With PBEsol, we obtain for ordered Cs0.5Rb0.5HI2 in I422 (remark: doubtful) a CBM effective mass of 0.74 m₀.
Calculations on Cs2AuAlH6 in Cm with HSE06 yield a CBM effective mass of 1.22 m₀.
Calculations on SrPbO3 in C2/m with vdW-DF yield a CBM effective mass of 0.31 m₀.
Calculations on NbVO5 in Pmn21 with r²SCAN+D3(BJ) yield a CBM effective mass of 1.59 m₀.
With PBEsol, we obtain for BeCd4S2Se3 in R3m a CBM effective mass of 0.10 m₀.
With PBEsol, we obtain for Au3VSSe3 in R3m (remark: doubtful) a CBM effective mass of 0.49 m₀.
With r2SCAN, we obtain for Sr2HgO3 in R-3m (remark: doubtful: two programs disagree under PBEsol) a CBM effective mass of 0.71 m₀.
With optPBE-vdW, we obtain for RbNaOsO4 in I-4 a CBM effective mass of 3.11 m₀.
Calculations on RaTiO3 in Pm-3m with LDA (remark: doubtful) yield a CBM effective mass of 0.58 m₀.
With PBEsol, we obtain for magnesite (MgCO3) in R-3c (+1.5% biaxial strain in the (0001) plane, other dimensions held) a CBM effective mass of 1.15 m₀.
Calculations on Y2SeS2 in C2/c with r2SCAN yield a CBM effective mass of 0.47 m₀.
With HSE06, we obtain for La2In2TeSe3 in Pm (remark: doubtful: the gap is so narrow that the bands may be inverted) a CBM effective mass of 0.46 m₀.
Calculations on Cs2MgPbTe4 in I-42m with LDA (remark: doubtful: the gap is so narrow that the bands may be inverted) yield a CBM effective mass of 0.32 m₀.
Calculations on ordered Cs0.5K0.5C4N3 in Cm with LDA (remark: doubtful) yield a CBM effective mass of 3.27 m₀.
Calculations on ordered Rb0.5Na0.5ZnP in P4mm with optB88-vdW yield a CBM effective mass of 0.10 m₀.
With TPSS, we obtain for ordered Rb0.5K0.5AuC2 in P-4m2 a CBM effective mass of 0.36 m₀.
With r2SCAN, we obtain for Cd6S3SeTe2 in P3m1 a CBM effective mass of 0.10 m₀.
Calculations on Ag2CdSiSe2Te2 in C2 with mBJ yield a CBM effective mass of 0.17 m₀.
Calculations on Al2SiS in I-42d with LDA yield a CBM effective mass of 0.32 m₀.
Calculations on NaInRuH6 in P312 with PBEsol yield a CBM effective mass of 0.65 m₀.
With r²SCAN+SOC, we obtain for KMgCuSe2 in P2/c a CBM effective mass of 0.37 m₀.
Calculations on Cu2ZnSiSTe3 in Cm with r2SCAN yield a CBM effective mass of 0.25 m₀.
With LDA, we obtain for RbAlSe2 in I4/mcm a CBM effective mass of 0.21 m₀.
With HSE06, we obtain for Al2B3P4As in R3m a CBM effective mass of 0.37 m₀.